Computed values

## Sn₂Ni (Fm3̄m, cubic)
the relaxation of a second structure type (r²SCAN) results
calculated Kohn–Sham gap change on transformation to the rutile phase: 0.00 eV
ΔV/V_initial (initial phase → rutile phase): 9 %